harmonic transition-state theory on optB88-vdW//rev-vdW-DF2 run on Hf(NH₂)I₂* → Hf(NH₂)I* + I* on Hf/N-terminated HfN(100) (remark: the same calculation in rev-vdW-DF2 missed its lab check on barriers) finished: log10 of the forward rate coefficient in s⁻¹ at 200 °C = 11.7, log10 of the forward rate coefficient in s⁻¹ at 300 °C = 11.8, log10 of the forward rate coefficient in s⁻¹ at 400 °C = 11.9
r2SCAN with semicore states run on amorphous mixed oxide of indium, gallium and zinc in the atomic proportions 3:1:2, O atom (bonded to 1 In and 3 Zn at 1.99 to 2.07 Å), melt-quench model no. 3, without defects (remark: such values missed their lab check; a learned potential made the glass) finished: NQCC C_Q for ¹⁷O = -1.63 MHz
DFT-PBEsol run on diffusion of the Co vacancy in bulk B20 CoSi (remark: the same calculation in r2SCAN missed its lab check; the saddle's electronic state is unsure) finished: migration energy = 3.30 eV
r2SCAN ΔSCF run on amorphous mixed oxide of indium, gallium and zinc in the atomic proportions 2:1:2, Ga atom (neighbours O at 1.81, 1.84 and 1.84 Å; H at 1.65 Å; nearest metal Zn at 3.12 Å; 1.65 Å from the defect) at an O vacancy holding one H (charge -1; as H on metal; the missing O was bonded to 1 In, 1 Ga and 1 Zn; nearest metals Ga at 1.8 Å, Zn at 2.0 Å, In at 2.5 Å, Zn at 3.0 Å and Zn at 3.3 Å) (remark: not checked against measurements; a learned potential made the glass; it may ionize in a larger cell; metals trap two of the electrons, and in HSE06 such forms are almost never as stable as charge +1; includes a lasting rearrangement of the glass; without the cell's charged background, about 0.2 eV higher per unit of positive charge) finished: Ga 2p chemical shift in binding energy, referenced to the average of all Ga sites in the defect-free film = 0.12 eV
HSE06-D3(BJ)//r2SCAN+rVV10 run on otherwise clean GaAs(110), reaction PH2* → PH* + H* (decomposition of an adsorbed fragment; the group's H moves to a surface As atom that is three or more bonds from its site, and its P atom bonds to a surface Ga atom that is two bonds from its site) at two bonded surface atoms (Ga-PH2 and As-H), 1.35 nm² cell (remark: not checked against measurements) finished: reaction energy, E(products) − E(reactants) = 1.37 eV, ΔE_rxn, product at the best site found = 0.55 eV
r2SCAN+rVV10 run on OSG (SiCOH) with two methyl groups per three Si atoms (modeled as Si₂₇C₁₈O₄₅H₅₄), reaction Si-O + CH3OH → Si-OCH3 + H-O of one molecule with one Si-O bond, at a typical Si–O–Si linkage of 139°, breaking bond 1.62 Å, target Si bonded to 4 O, leaving O to 2 Si (remark: the glass is a bond-switching model) finished: ZPE(pre-reaction complex) − ZPE(free molecule) − ZPE(empty glass) = 0.06 eV, ZPE(TS) − ZPE(free gas) − ZPE(empty glass) = -0.04 eV, zero-point energy correction to the reaction energy (relative to the free gas and the empty glass) = 0.07 eV
rev-vdW-DF2 run on β-Si3N4(0001) with 6.0 NH2 and 6.0 NH per nm², band of the antisymmetric N-H stretch of hydrogen-bonded NH2 bonded to two Si (one mode per cell) at the reacting site after the step N-MoCl4* + NH3 → N-MoCl3(NH2)* + HCl (earlier: MoCl5 binds at N-H and loses Cl as HCl; one surface proton had also moved), 1.5 nm² cell (remark: such values missed their lab check in r2SCAN+rVV10; the product may have lower forms) finished: harmonic frequency = 2777 cm-1
DD-RSH-CAM run on cubic strontium titanium trioxide, silicon substitutional on strontium (remark: the perfect host is probably unstable at 0 K) finished: distance between Si and its nearest neighbor O in the +2 charge state = 1.63 angstrom, Δr(Si) from the lattice site, q = +2 = 1.35 angstrom, distance between Si and its nearest neighbor O in the 0 charge state = 1.80 angstrom, Δr(Si) from the lattice site, q = 0 = 0.97 angstrom
r2SCAN-D4//PBE0-D3(BJ) run on gas-phase reaction Rh(thd)(C2H4)2 + NH3 → Rh(NH2)(C2H4)2 + Hthd, thd: 2,2,6,6-tetramethyl-3,5-heptanedionato (remark: not checked against measurements) finished: ΔH_rxn at 298 K = 164.2 kJ mol⁻¹
r2SCAN+rVV10 run on ZnEt2 adsorbed on fluorinated β-Ga2O3(010), with 2.9 terminal F and 8.7 bridging F per nm², coverage 0.73 × 10¹⁴ cm⁻², molecular state (remark: the surface is metastable, as it has a lower form; at best metastable, as a reacted form is lower in r2SCAN+rVV10; a bond of the surface opens) finished: substrate deformation energy E_def,sub = 1.50 eV, deformation energy of the adsorbate = 1.51 eV, adsorbate-surface interaction energy relative to the deformed fragments = -4.62 eV, nonlocal dispersion contribution to the adsorption energy = -0.54 eV
hybrid DFT (HSE06) run on Si dangling bond (backed by two Si and one O) with added NH2 near the interface of HfO2/SiO2 on Si(001), 0.6 Å below the upper SiO₂/Si(001) interface (interface 1), in the Si (remark: one site in one model; shallow levels aren't counted; a lower structure may be missing) finished: single stable charge state over the full range of EF in the Si gap = 0.00 e
HSE06 (partly with r2SCAN force constants) + T-matrix and Boltzmann transport run on zinc blende gallium(III) antimonide, phosphorus substitutional on antimony, charge state 0, 1×10²⁰ defects per cm³ (remark: the same calculation in r2SCAN missed its lab check) finished: phonon heat conductivity at a temperature of 200 K = 41.8 W m⁻¹ K⁻¹, phonon heat conductivity at a temperature of 400 K = 22.6 W m⁻¹ K⁻¹, phonon heat conductivity at a temperature of 600 K = 15.1 W m⁻¹ K⁻¹
HISS run on diamond cubic elemental silicon (space group Fd3̄m), selenium–antimony complex (Se_Si–Sb_Si), N↑ − N↓ equivalent to 0 μB at q = +1 and 1 μB at q = 0 (remark: it has rearranged away from the named sites; such values missed their lab check) finished: vertical emission energy for radiative electron capture at charge state +1 = 0.06 eV, vertical photoionization energy for electron emission from charge state 0 = 0.15 eV, vertical emission energy for radiative capture of a hole by the defect in charge state 0 = 1.27 eV, E_abs for hole photoemission to the valence band from q = +1 (vertical) = 1.36 eV
transition-state theory on rev-vdW-DF2//r2SCAN+rVV10 run on clean (110) facet of W, reaction [C6H13S]* + MoCl5 → Cl* + [C6H13S]MoCl4 at a full inhibitor layer of hexanethiol (bound by HexSH → C6H13S* + ½ H2; 6.1 per nm²), less one molecule per cell,, 1.48 nm² slab cell, gas phase at 10 Pa (remark: not checked against measurements; each molecule is taken to wait as the bound ion; from a constrained structure, not a true saddle; the adsorbed precursor is ionized, so this holds only at about one per cell; the reference layer relaxed to a lower form; the top may be a constrained point on the way into the layer; with estimated vibrations) finished: log10 of the first-order rate constant for reaction of the adsorbed species, in s⁻¹, at 400 °C = 0.7
rev-vdW-DF2 run on atomic N adlayer on Al/Ir-terminated IrAl(110), simulation cell of 1.02 nm² in the surface plane (remark: the surface itself rearranges) finished: work function of the adsorbate-covered surface at 5.9 per nm² = 4.70 eV, average QTAIM (Bader) charge per adsorbate at 5.9 nm⁻² = -1.69 e, work function of the adsorbate-covered surface at 11.7 per nm² = 4.45 eV, average QTAIM (Bader) charge per adsorbate at 11.7 nm⁻² = -1.66 e
DFT-PBEsol run on uncovered (0001) face of ruthenium, band of the bend of OH bonded to three Ru (2 modes per cell) at the reacting site after the step H2O → OH* + H* (H2O dissociates at a bond to H), lateral cell size 1.0 nm² (remark: such values missed their lab check in r2SCAN+rVV10; the product may have lower forms) finished: intensity-weighted ⟨ν̃_harm⟩ = 473 cm-1